First-principles data

Task: estimate the PBEsol result for a sheet of CrNbTe4.
Answer: density of states within about 0.2 eV of the Fermi level 0.458 states/eV per atom, spin polarisation near the Fermi level -15.35 % and largest spin moment on one atom 2.496 μB

Q: What does PBEsol give for Mn3PtCu2Sb3 (P3m1, trigonal)?
A: The density of states within about 0.2 eV of the Fermi level is 0.396 states/eV per atom, the spin polarisation near the Fermi level is -12.26 % and the largest spin moment on one atom is 3.912 μB.

Q: What does PBE give for HfW2CrN2 (P4mm, tetragonal)?
A: The density of states within about 0.2 eV of the Fermi level is 0.344 states/eV per atom.

Q: What does PBEsol give for MnFe3B4 (Pm, monoclinic) (under biaxial strain of +2% in the (001) plane)?
A: The density of states within about 0.2 eV of the Fermi level is 0.621 states/eV per atom, the spin polarisation near the Fermi level is -69.66 %, the largest spin moment on one atom is 1.581 μB, the energy relative to the unstrained cell is 8.904 meV/atom and the mean in-plane stress, positive in tension is 8.950 GPa.

Task: estimate the r2SCAN result for TaRuCo2 (P4/mmm, tetragonal) (sheared by +1.8% between the [110] and [001] axes).
Answer: density of states within about 0.2 eV of the Fermi level 0.902 states/eV per atom, mean Fermi velocity 3.434 10⁵ m/s, energy relative to the unstrained cell 2.384 meV/atom and shear stress 3.331 GPa

Task: estimate the LDA (VWN) result for SnSeTe (P63mc, hexagonal) (at p = 1.5 GPa).
Answer: density of states within about 0.2 eV of the Fermi level 0.591 states/eV per atom

Q: What does PBE give for fcc gold (at p = 4 GPa)?
A: The density of states within about 0.2 eV of the Fermi level is 0.285 states/eV per atom and the mean Fermi velocity is 13.43 10⁵ m/s.

Task: estimate the LDA result for TiWN (Cm).
Answer: density of states within about 0.2 eV of the Fermi level 0.365 states/eV per atom

Q: What does rev-vdW-DF2 give for PbCo2GeO6 (P4mm, tetragonal) (cell parameters taken from PbTi2GeO6)?
A: The density of states within about 0.2 eV of the Fermi level is 0.698 states/eV per atom, the spin polarisation near the Fermi level is -28.16 % and the largest spin moment on one atom is 2.114 μB.

Q: What does revPBE give for NbCu (P4/mmm, tetragonal)?
A: The density of states within about 0.2 eV of the Fermi level is 0.860 states/eV per atom and the mean Fermi velocity is 5.307 10⁵ m/s.

Task: estimate the PBE result for a sheet of PbSnGeTe4 (+0.8% in-plane biaxial strain).
Answer: density of states within about 0.2 eV of the Fermi level 0.517 states/eV per atom

Q: What does PBE give for B5N4P (R3m) (-4.5% biaxial strain in the (0001) plane)?
A: The density of states within about 0.2 eV of the Fermi level is 0.098 states/eV per atom, the energy relative to the unstrained cell is 43.31 meV/atom and the mean in-plane stress, positive in tension is -24.12 GPa.

Task: estimate the PBE result for dimolybdenum nitride (R-3m, rhombohedral).
Answer: density of states within about 0.2 eV of the Fermi level 0.563 states/eV per atom and mean Fermi velocity 4.129 10⁵ m/s

Task: estimate the r2SCAN+D3(BJ)-ATM result for LiHgB2C2 (P-3m1, trigonal) (at p = 6 GPa).
Answer: density of states within about 0.2 eV of the Fermi level 0.221 states/eV per atom

Task: estimate the PBE result for VAl2Ge (P4/mmm).
Answer: density of states within about 0.2 eV of the Fermi level 0.587 states/eV per atom, mean Fermi velocity 4.047 10⁵ m/s, spin polarisation near the Fermi level 1.82 % and largest spin moment on one atom 1.194 μB

Q: What does r2SCAN give for TiMoN2 (P-3m1, trigonal) (cell parameters taken from HfMoN2) (remark: doubtful)?
A: The density of states within about 0.2 eV of the Fermi level is 0.287 states/eV per atom.

Task: estimate the rev-vdW-DF2 result for Fe2PCl (P4mm, tetragonal) (-1% uniaxial strain parallel to [110]).
Answer: density of states within about 0.2 eV of the Fermi level 0.651 states/eV per atom, mean Fermi velocity 2.356 10⁵ m/s, spin polarisation near the Fermi level -23.25 %, largest spin moment on one atom 2.072 μB, energy relative to the unstrained cell 0.946 meV/atom and uniaxial stress, positive in tension -1.759 GPa

Task: estimate the r2SCAN+rVV10 result for NbWSe3Te (P3m1, trigonal) (under biaxial strain of +2.25% in the (0001) plane).
Answer: density of states within about 0.2 eV of the Fermi level 0.520 states/eV per atom

Q: What does SCAN give for bismuth monoiodide (P63/mmc, hexagonal) (remark: doubtful)?
A: The density of states within about 0.2 eV of the Fermi level is 1.008 states/eV per atom.

Q: What does PBEsol give for GaAlNSb (Pmm2) (remark: doubtful)?
A: The density of states within about 0.2 eV of the Fermi level is 0.299 states/eV per atom.

Q: What does TPSS give for tetragonal zirconium trialuminide (ε_biax = +4.5% in the (001) plane, all other strains zero)?
A: The density of states within about 0.2 eV of the Fermi level is 0.317 states/eV per atom.

Task: estimate the LAK result for MoNi (R-3m, rhombohedral).
Answer: density of states within about 0.2 eV of the Fermi level 1.129 states/eV per atom and mean Fermi velocity 4.521 10⁵ m/s

Task: estimate the LDA result for Ni3Cu3Sn2 (R3m) (at 4.5 GPa).
Answer: density of states within about 0.2 eV of the Fermi level 0.437 states/eV per atom

Task: estimate the PBEsol result for D022 tantalum trialuminide (I4/mmm, tetragonal).
Answer: density of states within about 0.2 eV of the Fermi level 0.158 states/eV per atom and mean Fermi velocity 3.498 10⁵ m/s

Q: What does PBE give for GePbCSn (P3m1, trigonal) (under biaxial strain of -1.5% in the (0001) plane) (remark: doubtful)?
A: The density of states within about 0.2 eV of the Fermi level is 0.271 states/eV per atom and the mean Fermi velocity is 4.031 10⁵ m/s.

Q: What does PBEsol give for Hg2SnSe2Te (P3m1, trigonal) (at p = 1.5 GPa)?
A: The density of states within about 0.2 eV of the Fermi level is 0.202 states/eV per atom.

Task: estimate the PBE result for B1 zirconium nitride.
Answer: density of states within about 0.2 eV of the Fermi level 0.342 states/eV per atom, mean Fermi velocity 9.986 10⁵ m/s, shear modulus (Hill average) 148.5 GPa, Young's modulus (Hill average) 371.9 GPa, elastic constant C12 108.6 GPa and elastic constant C44 116.4 GPa
Measurements on it find a shear modulus of 160 GPa, a Young's modulus of 510 GPa (fcc), a C12 of 88 GPa (rock salt) and a C44 of 138 GPa (rock salt).

Task: estimate the PBEsol result for NbZrC2 (P4/mmm) (on the lattice of HfZrC2).
Answer: density of states within about 0.2 eV of the Fermi level 0.328 states/eV per atom

Task: estimate the PBEsol result for orthorhombic nickel germanide (+2.4% uniaxial strain parallel to [100]).
Answer: density of states within about 0.2 eV of the Fermi level 0.306 states/eV per atom, energy relative to the unstrained cell 3.337 meV/atom and uniaxial stress, positive in tension 3.051 GPa

Task: estimate the vdW-DF2 result for BaSrTiRuO6 (P4mm) (-1.5% biaxial strain in the (110) plane).
Answer: density of states within about 0.2 eV of the Fermi level 0.387 states/eV per atom

Task: estimate the LAK result for platinum digermanide (Pnnm, orthorhombic) (sheared by +3% between the [010] and [100] axes).
Answer: density of states within about 0.2 eV of the Fermi level 0.339 states/eV per atom

Q: What does LAK give for PtGaAl (R-3m)?
A: The density of states within about 0.2 eV of the Fermi level is 0.359 states/eV per atom.